DFT results

- Ni2BeSi [P4/mmm, No. 123], neutral missing Si atom, relative to the pure elements, supercell of 32 atoms: r2SCAN+rVV10 E_form 1.00 eV
- Ga2AgSc2 [P4/mbm, No. 127], neutral missing Sc atom, relative to the pure elements, supercell of 30 atoms: r2SCAN+D3(BJ) E_form 3.33 eV
- Fe5Co2Ni [I4/mmm], neutral Ni-on-Co antisite, 32-atom cell, from the pure elements: optPBE-vdW (remark: doubtful: it includes the strain energy of another functional's geometry) E_form 0.31 eV
- HgBeGeSe4 [I-4, No. 82], neutral missing Ge atom, relative to the pure elements, supercell of 35 atoms: DFT (r2SCAN) E_form 4.57 eV
- W3MoSe3Te5 [Cm], neutral Te vacancy (site 2 of 5), 24-atom cell, from the pure elements: r2SCAN+rVV10 E_form 2.80 eV
- Ti3HfC2Si2 [Pm, No. 6], neutral missing Si atom (10-fold site), relative to the pure elements, supercell of 32 atoms: DFT-PBEsol E_form 1.38 eV
- Al8Ge [I4/mmm, No. 139], neutral Ge-on-Al antisite defect (next to 11 Al and 1 Ge), Ge-rich limit, 27-atom supercell: DFT-PBEsol E_form 0.30 eV
- CdZn3S3Se [P3m1], neutral S vacancy (next to 3 Cd and 1 Zn), 32-atom cell, from the pure elements: DFT (LDA) (remark: doubtful: it includes the strain energy of another functional's geometry) E_form 3.40 eV
- Hf2InCuO6 [R3, No. 146], neutral missing Cu atom, relative to the pure elements, supercell of 70 atoms: N12 (remark: doubtful: it includes the strain energy of another functional's geometry) E_form -0.23 eV
- InAlO2 [R-3m], neutral In vacancy, 28-atom cell, from the pure elements: AM05 (remark: doubtful: it includes the strain energy of another functional's geometry) E_form 2.58 eV
- HfVS4 [P-3m1], neutral V-on-Hf antisite, 36-atom cell, from the pure elements: MACE-MPA-0 (machine-learned potential) (remark: doubtful: it includes the strain energy of another functional's geometry) E_form 2.20 eV
- CuNi8 [I4/mmm, No. 139], neutral missing Ni atom (next to 1 Cu and 11 Ni), Ni-rich limit, 27-atom supercell: DFT-PBEsol E_form 1.67 eV
- In2Pd3La [P63/mmc, No. 194], neutral missing In atom, relative to the pure elements, supercell of 36 atoms: MS-B86bl (remark: doubtful: it includes the strain energy of another functional's geometry) E_form 2.06 eV
- CoFeP4 [P2/m, No. 10], neutral missing Fe atom, relative to the pure elements, supercell of 24 atoms: DFT (r2SCAN) (remark: doubtful: it includes the strain energy of another functional's geometry) E_form 3.08 eV
- In2AuNiPd [P3m1, No. 156], neutral Ni-on-Pd antisite defect (next to 4 Au, 4 In and 3 Pd), relative to the pure elements, supercell of 30 atoms: DFT-PBEsol E_form 0.48 eV
- Bi9La2Sr [P4/mmm, No. 123], neutral native La interstitial, relative to the pure elements, supercell of 24 atoms: DFT-PBEsol (remark: doubtful) E_form 1.41 eV